Computed values

crystal  symmetry  case  method  result
Pt2In3  P-3m1  (10-10) facet  r²SCAN  workfunction 4.26 eV
BaSr3Mn2Ti2O12  P6_3/mmc  -  HSE06  calculated minimum direct band gap 3.55 eV